| compound | symmetry | system | theory | remark | result | measured |
|---|---|---|---|---|---|---|
| orthorhombic W3Sc2O12 | - | - | r²SCAN with independent particles and HSE06's gap, at long wavelengths | - | static birefringence Δn (IPA) 0.009; static refractive index in the independent-particle approximation 1.78 | - |
| double perovskite WCa3O6 | - | temperature: 300, mass of: W, mass: 96.0 | Boltzmann equation in r²SCAN, with W's mass set to 96 | - | share of κ_lat due to interband phonon tunnelling at room temperature (r2SCAN, Boltzmann equation, mass substitution on one element) 27.34 %; relative weight of four-phonon processes in the scattering of heat-conducting phonons at room temperature after changing the mass of one atomic species (r2SCAN Boltzmann transport) 22.1 %; κ-weighted median phonon MFP at room temperature with mass substitution on one element (Boltzmann transport, r2SCAN meta-GGA) 12.1 nm; lattice thermal conductivity along the a axis at room temperature from the Boltzmann transport equation in r2SCAN with the atomic mass of one element changed 2.26 W/mK; b-direction κph at room temperature from the Peierls–Boltzmann equation at the r²SCAN level, with one element assigned a different atomic mass 2.60 W/mK; κph ∥ c (300 K, phonon BTE, DFT-r2SCAN, modified mass for one element) 2.38 W/mK | - |
| Sr5Ti2N6 | C2/c | - | HSE06+D3 | - | theoretical smallest direct band-gap energy Eg,dir 2.88 eV; mass per unit volume 4.50 g cm⁻³; energy above the lowest-energy combination of other phases 51 meV atom⁻¹ | - |
| Ti6Al2C | Fm-3m | - | r²SCAN, from the Fermi surface | - | mean free-carrier plasma frequency ωpl 1.97 eV | - |
| AlInMnS4 | I-4 | - | an independent-particle absorption spectrum (r²SCAN+rVV10, shifted to HSE06's gap) | - | theoretical maximum solar cell efficiency for a film 30 nm thick 0.37 %; theoretical optical absorption edge minus bandgap 0.14 eV; Δn at 589 nm 0.030; refractive index n (λ = 589 nm) 2.37 | - |
| TaSr2N3 | C2/c | - | MPB, on r²SCAN with the gap of HSE06 | - | shortest wavelength with anomalous dispersion in a waveguide 697 nm | - |
| chalcopyrite MgGeP2 | - | bands: hse06, direction: fastest, kelvin: 300, field: 100, length: 50, screening: 0.0169 | ensemble Monte Carlo (on r²SCAN's valleys corrected by HSE06, with an input set by hand) | with an input chosen by hand | peak drift velocity vp of electrons 0.81 10⁷ cm/s; E-field to attain 90% of max. electron velocity 52 kV/cm; electron velocity roll-off from the peak field Ep to 2E_p 14 %; drift velocity of electrons in an electric field of 100 kV/cm 0.80 10⁷ cm/s; mean electron energy ⟨E⟩ (F = 100 kV/cm) 0.155 eV; transient electron drift velocity averaged over the initial 50 nm at 100 kV/cm 0.90 10⁷ cm/s | - |
| D019 Ir3W | - | - | DFT-r2SCAN | - | theoretical E_gap 0.00 eV | - |
| Sc3SiC3 | Cmcm | - | DFT-r2SCAN | - | shear modulus of elasticity 98 GPa; Young modulus 242 GPa | - |
| Ni2CoSe4 | Cm | (001) surface | r²SCAN+rVV10 | - | surface energy γ 0.76 J/m^2 | - |
| InZnTi2 | P4/mmm | - | DFT-PBEsol | - | total magnetic moment per atom 0.00 Bohr magnetons per atom | - |
| CuNiSbS3 | P212121 | - | strained cells' levels (r²SCAN, without spin-orbit coupling) | - | conduction-band deformation potential 1.6 eV | - |
| alpha-Ta2C | - | - | the Boltzmann equation for a metal (on r²SCAN's electron-phonon coupling, with PBEsol's spin-orbit correction) | - | conduction-electron mean free path at room temperature calculated with r2SCAN plus any correction for spin-orbit interaction 14.9 nm; ρph(300 K) 26.60 μΩ-cm; r2SCAN resistivity of a square wire of width 8 nm at room temperature, including any spin-orbit correction 57.2 μΩ-cm; electron Drude lifetime τD at room temperature from r2SCAN, with spin–orbit correction if any 24.7 fs; maximum-to-minimum directional resistivity ratio from r2SCAN with any spin-orbit coupling correction 1.39; electrical resistivity due to phonon scattering at room temperature in the direction of highest conductivity (r²SCAN plus any spin-orbit coupling correction) 21.60 μΩ-cm | resistivity 49 μΩ cm (293 K) |
| AlTe | P63/mmc | - | PBEsol, with the gap widened to HSE06's | - | electronic dielectric constant with a scissor shift to the HSE06 band gap 7.3; static dielectric constant with the band gap corrected to the HSE06 value 8.8 | - |
| TaCuRb2Te4 | Fddd | - | DFT-r2SCAN | - | mass per unit volume 5.09 g cm⁻³; energy above the lowest-energy combination of other phases 5 meV atom⁻¹; cohesion energy 3.58 eV atom⁻¹ | - |
| ordered Mg0.5Cd0.5O | Pna21 | - | DFT-r2SCAN | - | total magnetic moment per atom 0.00 Bohr magnetons per atom | - |
| CdTe | - | - | strained cells' stresses (r²SCAN+rVV10) | - | longitudinal modulus used as AMSET input 61 GPa | - |
| Zn2CdMg2Se5 | Imm2 | - | Boltzmann equation in r²SCAN+rVV10 | - | relative coherence contribution to the lattice thermal conductivity at room temperature (BTE, r2SCAN) 2.17 %; ratio of maximum to minimum directional lattice thermal conductivity at room temperature from the Boltzmann transport equation with the r2SCAN functional 1.63; κ_lat along the lowest-conductivity axis (T = 300 K, r2SCAN+rVV10) 4.89 W/mK; mean phonon Γ/ω at room temperature (r2SCAN BTE) 1.15 %; average lattice thermal conductivity at room temperature from the Boltzmann transport equation with r2SCAN 6.47 W/mK | - |
| Al5FeMn4 | P4/mmm | - | DFT-r2SCAN | - | mass per unit volume 4.99 g cm⁻³; energy above the lowest-energy combination of other phases 12 meV atom⁻¹; cohesion energy 3.85 eV atom⁻¹; electronic DOS g(EF) 0.46 per eV per atom | - |
| Sr8Bi5I | I-4 | - | r²SCAN+rVV10 | - | mass per unit volume 5.98 g cm⁻³; energy above the lowest-energy combination of other phases -31 meV atom⁻¹; cohesion energy 3.38 eV atom⁻¹ | - |
| MgBe2Te3 | Cc | temperature: 300 | r²SCAN+rVV10 | - | phonon thermal conductivity along the c axis at room temperature from r2SCAN Boltzmann transport calculations 15.44 W/mK; κL enhancement of the isotopically pure crystal over natural abundance at room temperature in r2SCAN with van der Waals interactions 13.7 % | - |
| NiCaSi2O6 clinopyroxene | - | - | DFT-HSE06 | - | phonon MFP at 50% of cumulative κL at room temperature from the HSE06 Boltzmann transport equation 24.5 nm; 4-phonon scattering normalised by total scattering for heat-transporting modes at room temperature (phonon Boltzmann equation, HSE06 hybrid DFT) 7.1 % | - |
| Sr3Pd2 | R-3 | (0001) surface | r²SCAN+rVV10 | - | surface energy γ 0.69 J/m^2 | - |
| CrB-type NiPr | - | - | DFT-r2SCAN | - | ΔHf -0.23 eV atom⁻¹ | formation enthalpy -0.291 eV/atom (298 K, high temperature calorimetry) |